Relaxed structures from a DFT study of O on P's site at the In core of the 90° Shockley partial in InP (F-43m)

They can include metastable forms and reference structures, such as a clean host or a free molecule. Learned potentials proposed many of the starting structures, and made any amorphous part.

The defect in the dipole's cell (In288OP287, net moment 1 μB), relaxed in r2SCAN:
576
Lattice="20.4103 -20.5032 0.021 22.9027 20.5032 -0.0398 0 0 16.707" pbc="T T T"
P 11.416 -10.661 0.022
In 21.091 -9.821 0.004
P 21.137 -7.26 0.003
P 28.305 -7.275 0.002
In 8.948 -6.365 0.016
In 23.548 -6.402 0.001
In 30.706 -6.443 0.024
P 30.781 -3.878 0.009
P 37.69 -3.93 -0.002
P 8.848 -3.81 0.014
P 23.695 -3.84 -0.003
In 3.961 -2.977 0.008
In 1.108 0.431 0.006
In 8.191 0.404 0.03
P 36.878 2.94 -0.005
In 17.375 3.9 -0.001
P 17.443 6.443 0.001
P 24.591 6.417 -0.01
P 31.881 6.362 0.037
In 19.831 7.285 -0.004
In 27.014 7.263 -0.003
In 34.305 7.256 -0.006
P 19.842 9.834 0.002
P 27.05 9.825 -0.007
In 15.042 10.623 0.031
In 22.237 10.695 -0.01
In 29.469 10.686 0.007
P 29.437 13.249 -0.015
P 22.182 13.252 -0.015
In 17.39 14.026 -0.005
In 24.586 14.106 -0.021
In 19.635 17.496 -0.03
P 3.532 -0.439 0.07
In 31.864 3.78 0.109
P 15.006 13.17 0.085
In 14.546 0.605 0.202
In 33.181 -3.085 0.282
P 33.929 -0.618 0.897
In 12.056 0.585 1.46
P 36.002 -0.626 1.752
P 12.749 -3.716 1.927
In 12.669 -6.295 2.03
P 30.047 -0.506 2.004
In 25.384 0.445 1.989
In 40.846 0.452 2.043
P 11.441 3.03 2.009
In 6.791 3.889 2.018
In 13.796 3.938 2.018
In 9.084 7.263 2.022
P 22.84 20.061 2.049
P 17.628 -17.501 2.093
In 20.041 -16.642 2.099
P 19.915 -14.086 2.096
P 27.098 -14.068 2.062
In 15.028 -13.259 2.099
In 22.324 -13.24 2.094
P 15.035 -10.678 2.093
P 22.288 -10.682 2.09
P 29.46 -10.697 2.072
In 31.874 -9.928 2.077
In 10.212 -9.761 2.116
In 17.46 -9.807 2.091
In 24.689 -9.825 2.091
P 31.853 -7.386 2.087
P 24.722 -7.269 2.088
P 10.228 -7.174 2.103
P 17.509 -7.236 2.089
In 19.941 -6.399 2.09
In 27.124 -6.43 2.087
P 27.227 -3.871 2.077
P 5.221 -3.813 2.107
P 20.094 -3.837 2.093
In 36.513 -3.138 2.102
In 22.52 -2.966 2.077
In 29.625 -3.049 2.095
In 7.644 -2.913 2.141
In 15.273 -2.92 2.055
P 15.908 -0.434 2.113
P 22.942 -0.424 2.054
In 4.787 0.432 2.131
In 18.281 0.427 2.106
P 4.42 2.981 2.066
P 18.503 2.983 2.082
P 25.69 2.993 2.053
In 35.542 3.723 2.082
In 28.151 3.821 2.068
In 20.895 3.857 2.08
P 35.506 6.323 2.069
P 21.005 6.413 2.084
P 28.238 6.389 2.079
P 13.853 6.468 2.074
In 30.673 7.24 2.13
In 16.254 7.265 2.091
In 23.406 7.282 2.083
P 16.249 9.808 2.113
P 23.437 9.841 2.082
P 30.703 9.822 2.095
In 18.638 10.666 2.093
In 25.848 10.7 2.081
P 18.586 13.217 2.093
P 25.811 13.261 2.072
In 20.971 14.089 2.076
In 28.227 14.13 2.077
P 20.836 16.645 2.058
In 23.223 17.515 2.051
In 34.226 -6.543 2.22
P 7.242 -0.374 2.25
P 33.029 2.882 2.248
P 34.165 -4.005 2.401
In 32.352 0.409 2.648
P 12.322 -0.422 3.852
In 28.828 0.423 4.036
In 37.088 0.429 3.995
In 11.64 -2.887 4.087
P 26.44 -0.441 4.129
P 39.568 -0.434 4.063
P 14.92 2.98 4.122
P 7.894 3.103 4.143
In 39.289 3.845 4.133
In 10.286 3.931 4.117
P 10.27 6.47 4.12
P 24.436 16.652 4.143
In 19.637 17.53 4.135
P 21.246 -17.511 4.182
In 23.654 -16.661 4.184
P 16.276 -14.096 4.181
P 23.519 -14.107 4.18
In 25.917 -13.26 4.172
In 18.696 -13.233 4.18
P 11.418 -10.676 4.195
P 18.671 -10.67 4.179
P 25.864 -10.708 4.174
In 28.264 -9.888 4.169
In 13.831 -9.763 4.173
In 21.089 -9.826 4.177
P 21.136 -7.266 4.175
P 28.256 -7.345 4.174
P 13.858 -7.177 4.151
In 30.671 -6.616 4.186
In 16.308 -6.357 4.182
In 23.543 -6.402 4.172
In 9.028 -6.235 4.195
P 30.646 -4.089 4.164
P 37.703 -3.902 4.204
P 16.426 -3.792 4.188
P 23.682 -3.844 4.166
P 9.063 -3.628 4.2
In 3.937 -2.986 4.185
In 18.896 -2.963 4.177
In 26.089 -2.988 4.161
P 3.539 -0.443 4.174
P 19.363 -0.432 4.233
In 1.135 0.438 4.152
In 14.715 0.408 4.186
In 21.793 0.438 4.175
P 29.343 2.945 4.183
P 22.08 2.99 4.164
P 36.851 2.974 4.152
In 17.308 3.835 4.16
In 24.499 3.856 4.154
P 17.413 6.392 4.179
P 24.614 6.419 4.164
P 31.875 6.352 4.242
In 34.306 7.238 4.164
In 12.666 7.275 4.169
In 19.807 7.254 4.171
In 27.034 7.28 4.165
P 12.651 9.813 4.174
P 19.83 9.808 4.176
P 27.079 9.85 4.164
In 15.055 10.612 4.21
In 22.225 10.681 4.17
In 29.501 10.734 4.175
P 22.174 13.238 4.164
P 29.507 13.316 4.159
In 17.393 14.047 4.187
In 24.576 14.096 4.158
In 31.842 3.771 4.329
P 15.028 13.15 4.262
In 8.361 0.583 4.382
In 32.927 -3.129 4.482
P 32.249 -0.642 5.124
In 10.845 0.578 5.651
P 30.17 -0.643 5.947
P 36.12 -0.5 6.139
In 29.585 -3.139 6.235
In 40.821 0.437 6.151
In 25.355 0.459 6.247
P 11.45 3.022 6.186
In 28.116 3.852 6.248
P 13.848 6.405 6.246
In 9.084 7.26 6.228
P 25.801 13.243 6.244
In 20.972 14.097 6.249
In 28.216 14.107 6.241
P 20.833 16.656 6.227
In 23.221 17.526 6.229
P 22.851 20.077 6.196
P 17.607 -17.511 6.263
In 20.026 -16.655 6.266
P 19.905 -14.096 6.269
P 27.097 -14.073 6.279
In 15.07 -13.215 6.27
In 22.317 -13.25 6.267
P 22.279 -10.69 6.266
P 29.461 -10.697 6.265
P 15.05 -10.646 6.259
In 31.869 -9.908 6.3
In 10.214 -9.765 6.282
In 17.474 -9.795 6.269
In 24.681 -9.834 6.257
P 31.852 -7.363 6.303
P 24.708 -7.28 6.26
P 10.229 -7.177 6.279
P 17.52 -7.231 6.267
In 27.112 -6.459 6.262
In 19.95 -6.398 6.263
In 12.668 -6.297 6.264
P 27.19 -3.905 6.258
P 5.199 -3.843 6.264
P 20.099 -3.842 6.258
P 12.738 -3.712 6.269
In 22.525 -2.974 6.259
In 36.504 -3.046 6.275
In 7.61 -2.92 6.266
In 15.243 -2.909 6.301
P 6.99 -0.431 6.316
P 22.947 -0.435 6.265
In 4.622 0.426 6.299
In 18.125 0.434 6.305
P 4.408 2.986 6.265
P 18.48 2.979 6.252
P 25.669 3.005 6.263
In 20.886 3.843 6.251
In 35.633 3.846 6.279
In 6.79 3.88 6.272
In 13.832 3.853 6.257
P 21 6.403 6.258
P 28.227 6.413 6.263
P 35.555 6.408 6.255
In 16.239 7.248 6.269
In 23.404 7.269 6.251
In 30.66 7.266 6.307
P 16.246 9.794 6.296
P 23.433 9.828 6.255
P 30.698 9.841 6.271
In 18.637 10.652 6.264
In 25.845 10.683 6.253
P 18.593 13.202 6.265
In 34.237 -6.533 6.365
P 15.667 -0.372 6.403
P 33.213 2.939 6.427
P 34.189 -3.991 6.48
In 33.833 0.459 6.821
P 10.56 -0.444 8.026
In 29.127 0.429 8.188
In 37.355 0.404 8.175
In 25.9 -13.205 8.346
P 25.876 -10.657 8.349
In 28.281 -9.829 8.345
P 13.892 -7.214 8.332
P 23.695 -3.84 8.347
In 26.103 -2.965 8.34
In 11.263 -2.908 8.259
P 39.744 -0.45 8.283
P 26.639 -0.437 8.259
In 21.762 0.444 8.334
P 36.878 2.94 8.346
P 7.984 2.984 8.344
P 29.385 2.973 8.31
In 10.361 3.879 8.312
In 17.377 3.9 8.341
In 39.292 3.857 8.325
P 10.273 6.423 8.315
P 24.59 6.417 8.35
In 19.831 7.285 8.345
In 34.305 7.257 8.348
P 27.049 9.825 8.349
In 22.237 10.695 8.343
P 29.436 13.247 8.34
P 22.182 13.252 8.339
In 17.39 14.026 8.349
In 24.586 14.106 8.333
P 24.452 16.662 8.316
In 19.635 17.496 8.323
P 21.224 -17.516 8.358
In 23.623 -16.657 8.361
P 16.28 -14.085 8.362
P 23.515 -14.098 8.357
In 18.701 -13.23 8.36
P 11.416 -10.661 8.377
P 18.673 -10.667 8.358
In 13.841 -9.788 8.355
In 21.091 -9.821 8.355
P 21.137 -7.26 8.355
P 28.305 -7.275 8.353
In 8.947 -6.367 8.37
In 16.326 -6.358 8.364
In 23.548 -6.402 8.351
In 30.706 -6.443 8.373
P 30.781 -3.878 8.359
P 37.69 -3.93 8.352
P 8.846 -3.813 8.37
P 16.466 -3.792 8.375
In 3.961 -2.978 8.361
In 18.925 -2.979 8.354
P 3.531 -0.44 8.421
P 19.357 -0.445 8.35
In 1.107 0.431 8.358
In 8.177 0.406 8.392
P 22.026 2.995 8.369
P 15.007 3.102 8.405
In 24.457 3.862 8.351
P 17.442 6.442 8.359
P 31.881 6.362 8.392
In 12.683 7.193 8.358
In 27.014 7.263 8.355
P 12.663 9.746 8.355
P 19.842 9.834 8.355
In 15.042 10.623 8.382
In 29.469 10.685 8.362
P 15.006 13.17 8.439
In 14.532 0.591 8.51
In 31.864 3.78 8.463
In 33.181 -3.085 8.634
P 33.929 -0.619 9.25
In 12.054 0.562 9.802
P 36.002 -0.625 10.104
P 12.751 -3.695 10.285
In 25.387 0.442 10.344
P 17.625 -17.502 10.444
In 20.037 -16.644 10.449
P 19.913 -14.088 10.446
P 27.088 -14.064 10.421
In 22.321 -13.24 10.444
P 15.036 -10.678 10.448
P 22.287 -10.683 10.441
P 29.453 -10.689 10.43
In 31.863 -9.911 10.438
In 17.462 -9.811 10.449
In 24.687 -9.824 10.441
P 31.848 -7.373 10.444
P 24.722 -7.269 10.438
In 19.945 -6.402 10.446
In 27.123 -6.428 10.437
In 12.671 -6.281 10.386
P 27.228 -3.87 10.427
P 20.1 -3.841 10.449
In 22.526 -2.971 10.432
In 29.624 -3.046 10.444
In 15.257 -2.849 10.444
P 30.048 -0.504 10.355
P 22.946 -0.43 10.411
In 40.845 0.451 10.396
P 4.401 2.978 10.425
P 11.51 3.012 10.421
P 25.695 2.99 10.417
In 35.544 3.723 10.435
In 28.155 3.821 10.425
In 6.765 3.893 10.385
P 35.507 6.323 10.423
P 20.989 6.408 10.44
P 28.239 6.39 10.435
In 9.07 7.273 10.386
In 16.25 7.272 10.446
In 23.395 7.276 10.44
P 23.429 9.835 10.437
P 30.705 9.825 10.45
In 18.637 10.662 10.446
In 25.842 10.696 10.436
P 18.584 13.213 10.447
P 25.807 13.257 10.426
In 20.97 14.087 10.43
In 28.224 14.126 10.432
P 20.835 16.642 10.412
In 23.222 17.513 10.404
P 22.839 20.06 10.401
In 15.029 -13.259 10.452
In 10.214 -9.756 10.47
P 10.231 -7.167 10.458
P 17.514 -7.241 10.454
P 5.217 -3.817 10.461
In 36.514 -3.137 10.455
In 7.641 -2.917 10.497
P 15.875 -0.328 10.507
In 4.777 0.43 10.487
In 18.277 0.434 10.463
P 18.411 2.989 10.479
In 20.833 3.857 10.467
P 13.875 6.402 10.482
In 30.674 7.242 10.484
P 16.246 9.81 10.467
In 34.226 -6.54 10.573
P 7.229 -0.38 10.606
P 33.032 2.883 10.6
In 13.901 3.851 10.585
P 34.166 -4.004 10.755
In 32.353 0.411 11
P 12.369 -0.383 12.204
In 37.088 0.428 12.348
In 11.653 -2.864 12.446
P 39.568 -0.436 12.416
In 28.831 0.423 12.389
P 21.232 -17.515 12.536
In 23.635 -16.66 12.538
P 16.276 -14.098 12.535
P 23.509 -14.106 12.533
In 25.904 -13.254 12.526
In 18.697 -13.239 12.534
P 11.42 -10.673 12.549
P 18.675 -10.677 12.531
P 25.856 -10.702 12.528
In 28.254 -9.878 12.522
In 13.833 -9.758 12.526
In 21.092 -9.83 12.53
P 21.141 -7.271 12.528
P 28.251 -7.337 12.527
P 13.86 -7.17 12.505
In 30.664 -6.603 12.539
In 23.547 -6.406 12.525
In 16.306 -6.342 12.534
In 9.029 -6.227 12.548
P 30.643 -4.078 12.517
P 16.429 -3.771 12.54
P 23.688 -3.849 12.52
In 3.933 -2.992 12.539
In 18.905 -2.962 12.532
In 26.094 -2.991 12.514
P 3.533 -0.448 12.531
P 26.445 -0.444 12.482
In 1.13 0.436 12.507
In 21.792 0.43 12.529
In 14.707 0.641 12.55
P 29.351 2.945 12.535
O 14.931 3.04 12.5
P 22.063 2.983 12.518
P 36.85 2.973 12.505
P 7.886 3.1 12.497
In 17.076 3.787 12.515
In 39.289 3.843 12.486
In 10.273 3.929 12.467
In 24.487 3.854 12.507
P 17.364 6.349 12.532
P 24.609 6.416 12.517
P 10.266 6.471 12.473
In 19.774 7.221 12.526
In 34.308 7.241 12.518
In 12.66 7.287 12.522
In 27.031 7.279 12.519
P 12.646 9.821 12.527
P 19.812 9.784 12.53
P 27.077 9.848 12.518
In 22.209 10.666 12.524
In 29.5 10.735 12.528
P 22.167 13.226 12.517
P 29.508 13.318 12.513
In 17.393 14.046 12.541
In 24.569 14.089 12.512
P 24.432 16.645 12.497
In 19.637 17.529 12.489
P 37.702 -3.903 12.557
P 9.068 -3.617 12.555
P 19.361 -0.432 12.587
P 31.877 6.354 12.595
In 15.052 10.615 12.564
P 15.026 13.152 12.616
In 8.346 0.579 12.734
In 31.848 3.773 12.683
In 32.928 -3.127 12.835
P 32.251 -0.639 13.476
In 10.837 0.569 13.98
P 30.173 -0.64 14.301
In 13.927 3.777 14.404
P 36.121 -0.499 14.493
In 40.82 0.436 14.506
P 11.514 3.005 14.477
P 13.867 6.345 14.545
P 17.603 -17.513 14.618
In 20.022 -16.657 14.623
P 19.903 -14.098 14.625
P 27.087 -14.07 14.628
In 22.314 -13.25 14.624
In 15.071 -13.216 14.623
P 22.278 -10.691 14.622
P 29.454 -10.689 14.614
P 15.052 -10.648 14.61
In 31.858 -9.889 14.644
In 10.216 -9.76 14.635
In 17.477 -9.801 14.617
In 24.678 -9.833 14.614
P 24.708 -7.279 14.617
P 10.231 -7.171 14.632
P 17.525 -7.238 14.607
In 27.112 -6.457 14.619
In 19.954 -6.402 14.615
In 12.67 -6.288 14.616
P 27.192 -3.903 14.615
P 5.197 -3.845 14.618
P 20.106 -3.846 14.609
P 12.741 -3.698 14.623
In 29.586 -3.135 14.592
In 22.531 -2.979 14.611
In 36.504 -3.045 14.629
In 7.607 -2.922 14.618
In 15.229 -2.849 14.623
P 22.953 -0.441 14.615
In 25.359 0.456 14.599
P 4.391 2.983 14.613
P 18.391 2.984 14.565
P 25.677 3.002 14.604
In 20.826 3.84 14.573
In 35.635 3.846 14.634
In 6.766 3.884 14.614
In 28.121 3.852 14.597
P 20.984 6.396 14.609
P 28.229 6.413 14.614
P 35.556 6.409 14.609
In 9.071 7.269 14.571
In 16.234 7.252 14.623
In 23.393 7.262 14.602
P 16.242 9.795 14.65
P 23.427 9.822 14.608
P 30.7 9.843 14.623
In 18.635 10.648 14.618
In 25.84 10.68 14.605
P 18.591 13.198 14.618
P 25.799 13.24 14.597
In 20.97 14.095 14.602
In 28.213 14.105 14.594
P 20.832 16.654 14.581
In 23.22 17.524 14.583
P 22.85 20.075 14.552
P 31.848 -7.349 14.653
In 34.236 -6.531 14.72
P 6.987 -0.435 14.672
P 15.637 -0.285 14.733
In 4.619 0.424 14.653
In 18.12 0.436 14.658
In 30.662 7.268 14.659
P 34.189 -3.989 14.834
P 33.215 2.939 14.781
In 33.835 0.46 15.175
P 10.579 -0.433 16.371
In 29.128 0.429 16.543
In 37.355 0.404 16.53
In 11.264 -2.901 16.615
P 39.743 -0.45 16.638
P 26.64 -0.437 16.614
P 15.004 3.109 16.622
In 10.361 3.877 16.595
P 10.273 6.422 16.641
In 12.682 7.197 16.65
P 21.224 -17.516 16.714
In 23.623 -16.657 16.719
P 16.28 -14.085 16.717
P 23.516 -14.098 16.712
In 18.701 -13.23 16.716
In 25.901 -13.205 16.702
P 18.673 -10.667 16.711
P 25.876 -10.657 16.705
In 13.842 -9.791 16.705
In 28.281 -9.829 16.701
P 13.893 -7.218 16.679
In 16.326 -6.362 16.692
P 16.467 -3.798 16.673
In 18.924 -2.98 16.699
In 26.103 -2.965 16.697
P 19.36 -0.446 16.692
In 21.764 0.444 16.677
P 7.985 2.982 16.658
P 22.03 2.995 16.671
P 29.385 2.973 16.663
In 24.46 3.862 16.682
In 39.293 3.857 16.681
P 12.663 9.748 16.677
P 24.453 16.662 16.67
